Computed values

Formula, Case, Theory, Remark, Result
amorphous HfO2 bearing 6.7 OH groups per square nanometer, "Cl atom (in Cl3Hf; bonded to Hf, and to Hf of the surface) of the adsorbed product of the step O-H* + HfCl4 → O-HfCl3* + HCl, coverage = 0.84/nm2", HSE06 ΔSCF on r2SCAN+rVV10 geometries, "its lab check passed, but had no case like this; one small patch, and a learned potential made the glass; the product may have lower forms", "Cl 2p3/2 binding energy (referenced to the vacuum level of the adsorbate-free surface, calibrated to one measured line) 203.29 eV"
clean Ru(0001), "Cl atom (bonded to 3 Ru of the surface) of reacted SiMe2Cl2 (split into C2H6ClSi (on Ru) and Cl (on Ru)), coverage = 0.99/nm2", r2SCAN ΔSCF on r2SCAN+rVV10 geometries, "its lab check passed, but had no case like this; other products may be lower", Cl 2p3/2 XPS peak position on a Fermi-referenced binding-energy scale calibrated with one measured line 198.89 eV